Simulation summary

MgYNi2Bi2 (space group P-3m1) was studied in PET-OMat-S (machine-learned potential), where its shear modulus (Hill average) equals 23.59 GPa, its Young's modulus (Hill average) equals 64.07 GPa, its elastic constant C11 equals 125.9 GPa, its elastic constant C12 equals 73.22 GPa, its elastic constant C13 equals 49.22 GPa and its elastic constant C33 equals 96.58 GPa.
AgPbSc (space group F-43m) was studied in PET-MAD-S 1.6 (machine-learned potential), where its energy of formation equals -0.31 eV/atom.
Within PET-OMat-S (machine-learned potential), Pb6SSe4 (space group C2) is found to have a volume of 30.6 Å³/atom.
Within SCAN, ordered Sr0.25Ca0.75Se2 (space group P2) (remark: doubtful: it includes the strain energy of another functional's geometry) is found to have an energy of mixing from SrSe2 and CaSe2 in the C2/c structure of 4.127 meV/atom.
Mo3Se8Zr (space group P-3m1) (cell parameters taken from Hf3ZrSe8) was studied in PBEsol+DMFT, where its calculated band gap equals 0.00 eV.
Within PBEsol, Ag2PS4 (space group I-42m) is found to have a bulk modulus of 39 GPa.
Within SevenNet-0 (machine-learned potential), FH2Na3 (space group I4/mmm) (remark: without LO-TO splitting) is found to have a top optical phonon of 818 cm-1.
AgBiOTe (space group P4/nmm) was studied in SevenNet-l3i5 (machine-learned potential), where its lowest optical phonon at the zone centre (negative if imaginary) equals 20.32 cm⁻¹.
NbZnZr (space group I4mm) was studied in PBEsol, where its bulk modulus equals 130 GPa.
rock-salt TiC (space group Fm-3m) (+1% uniaxial strain along [111]) was studied in PET-MAD-S 1.6 (machine-learned potential), where its energy relative to the unstrained cell equals 1.264 meV/atom and its uniaxial stress, positive in tension equals 4.072 GPa.
AgKMgS2 (space group P2/c) was studied in r2SCAN, where its calculated band gap equals 2.71 eV.
L21 AlCo2Fe was studied in r2SCAN, where its lowest optical phonon at the zone centre (negative if imaginary) equals 255.4 cm⁻¹.